Simulation summary

- antiparallel bilayer of GaSe-type AlSe on ZrS2 in AbC CbbC stacking, stacking listed bottom to top, anions in uppercase, layers strained to a common in-plane lattice constant: optB86b-vdW (remark: not checked against measurements; sensitive to the choice of valence shells) energy relative to AbC AccA stacking 68.67 meV per unit cell, interlayer separation measured between the facing planes of atoms 3.621 Å